We ran r2SCAN+rVV10 with PBEsol's Born charges and ε∞ on the 8-formula-unit BaTiO3 perovskite supercell with 1 La substituted for Ba and 1 Ga for Ti (1 SQS cell, unstressed, sp. gr. R3m, apc ≤ bpc ≤ cpc, monodomain, 0 K, const. strain) (remark: this method missed its lab check; the cell is polar, so this may be a frozen ferroelectric's response) and found that its minimum principal static relative permittivity is 47.6, its median eigenvalue of the static permittivity tensor εs is 87.0 and its largest eigenvalue of the static dielectric tensor is 87.0.
When the point defect W_{In} in monoclinic indium gallium zinc oxide in P2/m, #10 (Ga and Zn ordered in rows, charge +1, spin 1, on the In site with 6 O at a mean 2.19 Å, about C2h symmetry, nucleus: O with 1 Ga at 1.96 Å and 3 In at 2.19 to 2.23 Å, 3.94 Å from the atom with the most spin, mean of 4 alike) is calculated with r2SCAN on HSE06 geometries (remark: sensitive to the k-mesh; in a test radical the isotropic part was over 25% off the all-electron value), the a_iso(¹⁷O) is -3.72 MHz and the electron–nuclear dipolar coupling constant T for ¹⁷O (A∥ = A_iso + 2T) is -0.56 MHz.
When the Na_{Mg}–N_{O} complex in rock-salt magnesium monoxide (most favourable atomic arrangement for each defect charge) is calculated with DFT (r2SCAN) (remark: the supercell may bias an open shell's anisotropy; not checked against measurements), the biaxial strain coefficient of the defect formation energy ((001) plane, tensile positive), lowest value over all orientations, charge state +3, Fermi energy at the valence-band edge is -414 meV/%, the maximum dE_f/dε over defect orientations for biaxial tensile strain in the (001) plane, q = +3, EF at the VBM is -303 meV/%, the lowest slope of formation energy vs. tensile strain among defect orientations, uniaxial stress along [110], charge +3, Fermi level at the valence band maximum is -238 meV/% and the max ∂E_form/∂ε for [110] uniaxial stress, tension positive, maximum taken over orientations, charge state q = +3, εF = VBM is -109 meV/%.
When a Hf atom (bonded to 4 Cl, and to 2 O of the surface) of intact adsorbed HfCl4 on Ge(100)-(2×1) with one OH and one H coadsorbed on each dimer in a non-alternating arrangement along the row (adsorbate coverage of 0.78 per nm²) is calculated with PBEsol ΔSCF on r2SCAN+rVV10 geometries (remark: not checked against measurements; at best metastable, as a reacted form is lower; less sure, as electrons probably drifted into a level that the hole pulls down; less sure for a transition metal in a compound), the XPS chemical shift of Hf 4f7/2 vs. Hf bonded to 4 Cl in HfCl4(g) is -2.73 eV.
When a single Cl adatom on Rh(111) is calculated with DFT (PBEsol) (remark: the same calculation in r2SCAN+rVV10 missed its lab check on barriers), the hopping barrier along the easiest diffusion direction is 0.201 eV.
When the metathesis reaction Pt(CH3)2(CO)2 + SiCl(CH3)3 → Pt(CH3)Cl(CO)2 + Si(CH3)4 in the gas phase is calculated with transition-state theory with Eckart tunneling on ωB97M-V//ωB97X-D3(BJ) (remark: not checked against measurements), the log10 rate constant (cm3 molecule-1 s-1, 100 °C, high-P limit) is -43.9, the log10 rate constant (cm3 molecule-1 s-1, 200 °C, high-P limit) is -38.0, the log10 rate constant (cm3 molecule-1 s-1, 300 °C, high-P limit) is -34.1 and the log10 rate constant (cm3 molecule-1 s-1, 400 °C, high-P limit) is -31.3.
When an O atom (bonded to 1 Ga and 2 Zn; 2.78 Å from the defect) at an O vacancy holding one H (charge -1; as H on metal; the missing O was bonded to 2 In and 2 Zn; nearest metals In at 1.7 Å, In at 2.1 Å, Zn at 2.3 Å, Zn at 2.3 Å and In at 3.2 Å) in a-In–Ga–Zn–O with cation ratio In:Ga:Zn = 4:2:3 is calculated with HSE06 on r2SCAN geometries (remark: such values missed their lab check; a learned potential made the glass; metals trap two of the electrons, and in HSE06 such forms are almost never as stable as charge +1), the nuclear quadrupole coupling constant C_Q of ¹⁷O is 5.42 MHz.
We ran r2SCAN+rVV10 on the band of the O-H stretch of weakly hydrogen-bonded OH bonded to Hf (one mode per cell) at the reacting site after the step O-H* + RuCp2 → O-Ru(C5H5)* + CpH on hydroxylated m-HfO2(-111) with 2.3 terminal and 2.3 bridging OH groups per nm² (supercell cross-section 1.3 nm²) (remark: not checked against measurements; the product may have lower forms) and found that its IR intensity per cell with the field normal to the surface is 11 km/mol.
When MoCl5 adsorbed at the bare (10-10) facet of GaN (molecular adsorbate, areal density 1.01 nm⁻²) is calculated with ωB97M-V//r2SCAN+rVV10 (remark: not checked against measurements; partly dissociated, with a bond stretched by over 18%; at best metastable, as a reacted form is lower in r2SCAN+rVV10), the adsorption energy, defined as E(adsorbate/surface) − E(surface) − E(free adsorbate) is -5.10 eV.
We ran PBEsol + Landauer transport on O impurity at the bcc W Σ5 (310)[001] symmetric tilt GB (interstitial site, solute coverage 1.26 atoms/nm²) (remark: the same calculation in r2SCAN missed its lab check on pure metals' clean boundaries; may not be converged) and found that its increase in resistance-area product over the clean boundary is 0.21 fΩ m², its specific resistance is 1.23 fΩ m², its mean electron reflectance is 54.0 % and its specific Landauer conductance (per unit area) is 0.4377 ×10¹⁵ S/m².
We ran LAK on r2SCAN geometries on an H atom (of a hydroxyl; nearest O at 0.972 and 2.23 Å; its O has Zn at 1.97 Å (which has 4 O), Zn at 2.13 Å (5 O), In at 2.41 Å (6 O)) at interstitial H (charge -1; as a hydroxyl; nearest metals Zn at 2.5 Å, Zn at 2.5 Å, In at 2.7 Å, In at 2.9 Å and Zn at 3.0 Å) in amorphous InZnO_x (In/Zn = 1/2) (remark: such values missed their lab check, which had only other elements; a learned potential made the glass; it may ionize in a larger cell; metals trap two of the electrons, and in HSE06 such forms are almost never as stable as charge +1; includes a lasting rearrangement of the glass) and found that its NQCC C_Q for ²H is 0.281 MHz and its quadrupolar asymmetry parameter ηQ is 0.04.
We ran DFT (r2SCAN) on the H-N interstitial pair in hexagonal elemental ruthenium in P63/mmc, #194 (96-site cell, pair separation 4.26 Å, no common host neighbours, H with 6 and N with 6 Ru neighbours) and found that its relaxation volume difference ΔΩ_rel (pair minus sum of isolated defects) is -0.1 Å³, its maximum host-atom displacement is 0.12 Å, its QTAIM atomic charge q(H) is -0.20 e, its minimum H-Ru distance is 1.92 Å, its QTAIM atomic charge q(N) is -1.09 e and its minimum N-Ru distance is 2.01 Å.
When the surface reaction CHCCCHCCHO* + O* ⟶ CHCCCHCCO* + OH* on the Ir(100) slab is calculated with RPBE//rev-vdW-DF2 (remark: not checked against measurements), the reaction energy at infinite separation of the adsorbed species is -0.40 eV.
We ran hybrid DFT (HSE06) on H interstitial near the o-Hf0.5Zr0.5O2(100)/a-Al2O3 interface (1.4 Å into the amorphous Al2O3 from interface 1, bonded to 1 O at charge +1, bonded to 1 Hf + 1 Zr at charge -1, Fermi level at the VBM of orthorhombic Hf0.5Zr0.5O2, against H2 molecules) (remark: one site in one model; the H stays a proton, with its electrons on the stack's own atoms; not checked against measurements) and found that its ΔHf (q = 0) is 1.52 eV.
When the reaction Si-O + HBr → Si-Br + H-O of one molecule with one Si-O bond in La2Si2O7 (amorphous) (one scissile bond of 1.66 Å selected for a low-lying transition state, with 4 O around the target Si and 2 Si around the leaving O, whose other bond is at 123° to it) is calculated with PBE0-D3(BJ) on r2SCAN+rVV10 geometries (remark: the same calculation in r2SCAN+rVV10 missed its lab check on reaction energies; a learned potential made the glass; other bonds change too; the search is unsure in glasses with a metal), the ΔE_rxn (vs. free molecule + empty glass, negative = favourable) is 0.22 eV.
When interstitial B at the Σ5 (310)[001] symmetric tilt grain boundary in θ-CuAl2 (2.2 solute atoms per nm²) is calculated with PBEsol + Landauer transport (remark: the same calculation in r2SCAN missed its lab check on pure metals' clean boundaries; may include another fault beside the boundary; may not be converged), the increase in resistance-area product over the clean boundary is 0.203 fΩ m², the specific resistance is 0.650 fΩ m², the mean electron reflectance is 38.3 % and the specific Landauer conductance (per unit area) is 0.5896 ×10¹⁵ S/m².
When the protonolysis reaction Ta(CH3)Cl4(g) + HCl(g) → TaCl5(g) + CH4(g) is calculated with r2SCAN-D4//ωB97X-D3(BJ) (remark: the same calculation in ωB97M-V missed its lab check on transition metals' reaction enthalpies), the ΔH_rxn at 298 K is -138.3 kJ/mol.
When the Mg_{Al}–La_{Al} complex in alpha-aluminum(III) oxide (charge 0, spin 1/2, about C1 symmetry, nucleus: O with 2 Al at 1.87 to 1.92 Å, 1 Mg at 2.00 Å, 1 O at 2.12 Å and 1 La at 2.18 Å, 2.12 Å from the atom with the most spin) is calculated with hybrid DFT (HSE06), the a_iso(¹⁷O) is -76.4 MHz, the electron–nuclear dipolar coupling constant T for ¹⁷O (A∥ = A_iso + 2T) is -69.3 MHz, the ¹⁷O nuclear quadrupole coupling e²Qq/h is -6.69 MHz, the electric field gradient asymmetry parameter is 0.68, the N↑ − N↓ in the atom's Voronoi cell is 0.407 electrons and the PAW-sphere s spin population of the atom is 0.012 electrons.
When HF attack on a Si(GeH3)(OH)2-GeH3 cluster representing SiGe with Si–Ge bond rupture in aqueous medium (with 6 extra explicit water molecules and 1 M etchant, via an associative route) is calculated with ωB97M-V/SMD//B3LYP-D4 (remark: this method missed its lab check), the electronic energy ΔE of the product complex referenced to the free reactants is -154.7 kJ/mol.
When the N_{O}–Mg_{Zr} complex in baddeleyite (zirconium(IV) oxide) (charge 0, spin 1/2, on the O site with 3 Zr at a mean 2.09 Å, about C1 symmetry, nucleus: O with 3 Zr at 2.15 to 2.22 Å and 1 Mg at 2.28 Å, 2.68 Å from the atom with the most spin) is calculated with hybrid DFT (HSE06), the ¹⁷O A-tensor eigenvalue of smallest magnitude is -3.59 MHz, the ¹⁷O HFC principal value Aii (second largest in magnitude) is -3.73 MHz, the largest-magnitude principal value of the ¹⁷O hyperfine tensor is -13.7 MHz and the core-polarization contribution to the ¹⁷O isotropic hyperfine coupling constant is 2.52 MHz.
When the point defect Ir_{Si} in c-elemental silicon (total magnetization (μB): 1 for q = 0, 0 for q = -1) is calculated with r2SCAN + one-dimensional multiphonon theory with HSE06 coupling (remark: one charge would lose its carrier to a band; such values missed their lab check badly, and real capture can be far faster), the direct nonradiative multiphonon electron capture cross section at room temperature, initial charge state 0 is 2.5e-16 cm².
When a single Ir atom adsorbed at the B step edge (triangular microfacet) of Os(0001) is calculated with DFT (PBEsol) (remark: the same calculation in r2SCAN+rVV10 missed its lab check on metal adatoms), the adsorption energy at the base of the step, with respect to an isolated atom (negative means binding) is -7.875 eV.
We ran PBEsol on r2SCAN geometries on the point defect Ga_{B} in hexagonal titanium diboride in P6/mmm, #191 (remark: not checked against measurements; may not be converged with the cell's size) and found that its defect formation energy of dissolved Ga, chemical potentials fixed by bulk Ga and bulk B is 4.11 eV.
When the P_{Si}–C_{N} complex in sinoite (disilicon dinitride oxide) (charge -1, spin 1/2, about C1 symmetry, nucleus: N with 2 Si at 1.72 to 1.73 Å and 1 P at 1.74 Å, 1.74 Å from the atom with the most spin) is calculated with r2SCAN on HSE06 geometries (remark: this charge is never the stable one), the ¹⁴N NQCC is -2.90 MHz and the N↑ − N↓ in the atom's Voronoi cell is 0.039 electrons.